Calculated properties

When Ge4Se3Te (P21/m) is calculated with mBEEF, the average electron effective mass is 0.28 m₀.

When H4NI (P4/nmm) is calculated with HISS, the average electron effective mass is 0.31 m₀.

We ran PBEsol on K2SnI6 (P21/c) and found that its average electron effective mass is 0.59 m₀.

We ran LDA on HfP2O6Cl2 (P-3m1) (remark: doubtful) and found that its average electron effective mass is 0.95 m₀.

We ran r2SCAN on CdMg2S2Se (Cm) and found that its average electron effective mass is 0.21 m₀.

When Zn5S2Te3 (I-4m2) is calculated with HSE12s, the average electron effective mass is 0.15 m₀.

When Y2STe2 (R3m) is calculated with r2SCAN+D3(BJ) (remark: doubtful), the average electron effective mass is 0.61 m₀.

When a 2D slab of LaH2I (P-3m1) (1-layer) is calculated with HSE06+D3, the average electron effective mass is 1.03 m₀.